{"compound": "BiGeSbTe₄", "space_group": "R3m", "system": "2D sheet, 1-layer slab", "method": "DFT (LDA)", "cleavage energy E_cl [J/m^2]": 0.3}
{"compound": "MoSSe", "space_group": "P6₃mc", "system": "2D sheet, 2-layer slab", "method": "PET-MAD-S 1.6+D3(BJ) (machine-learned potential)", "cleavage energy E_cl [J/m^2]": 0.5}
{"compound": "P₂Se₃", "space_group": "P2₁/c", "system": "2D sheet, 1-layer slab", "method": "PBE+D3(BJ)", "cleavage energy E_cl [J/m^2]": 0.4}
{"compound": "Se₄SnZr", "space_group": "P2/m", "system": "2D sheet, 1-layer slab", "method": "PBE+D3(BJ)", "cleavage energy E_cl [J/m^2]": 0.4}